Calculated properties

Si3Ge2Sn [Pm, No. 6], neutral germanium vacancy defect (next to 1 Si and 3 Sn), supercell size: 24 atoms, reference: pure elements
functional: DFT (r2SCAN)
energy of formation: 1.56 eV

Sr2SnO4 [Cmce]
functional: DFT (r2SCAN)
volume per atom: 14.9 Å³/atom

Ca2Ni4CuGe3 [P-4m2], neutral Ni vacancy (site 1 of 3), 30-atom cell
functional: DFT-PBEsol
electronic DOS in a window of about ±0.4 eV centered on the Fermi energy: 0.596 states/eV per atom

Au7In6Sn2 [R3]
functional: vdW-DF3-opt2
electronic DOS in a window of about ±0.4 eV centered on the Fermi energy: 0.397 states/eV per atom

Ga2Si2O7 [C2/m], (110) surface, 9.7 Å film
functional: DFT-PBEsol
E_vac − E_VBM: 7.85 eV

α-SnS [Pnma], Rh substituting for Sn, 1 in 16
functional: DFT (r2SCAN)
substitution energy: 1.24 eV

CaV2Ga4 [I4/mmm, No. 139], (101)-oriented surface, 12.1 Å thick film
functional: DFT (r2SCAN)
surface formation energy: 1.51 J m-2

ordered LaAs0.5Sb0.5 [P4/mmm, No. 123], (110)-oriented surface, 15.7 Å thick film
functional: DFT (r2SCAN)
surface formation energy: 0.54 J m-2

CaPtAl [Pbcm, No. 57], (010)-oriented surface, 7.5 Å thick film
functional: DFT (r2SCAN)
surface formation energy: 1.38 J m-2

ordered Mg0.2Zn0.8S0.6Te0.4 [R3m, No. 160], (11-20)-oriented surface, 8.0 Å thick film
functional: hybrid DFT (HSE06)
E_vac − E_VBM: 6.15 eV

AuSn2Sb [R-3m, No. 166], (11-20)-oriented surface, 4.2 Å thick film
functional: hybrid DFT (HSE06)
remark: doubtful: it includes the strain energy of another functional's geometry
surface formation energy: 0.39 J m-2

GdB4 [P4/mbm, No. 127], gallium substitutional on boron (site 3 of 3), site fraction 1/32
functional: DFT-PBEsol
a: 7.171 Å
lattice constant c: 4.047 Å
average of the 5 shortest interatomic distances from the doping site: 2.050 Å
change in average atomic volume: 3.178 %